{"compound": "Au5In", "space_group": "P2/m", "method": "r2SCAN+rVV10", "remark": "doubtful: it includes the strain energy of another functional's geometry", "relative energy vs. the R32 polymorph [meV/atom]": 3.31}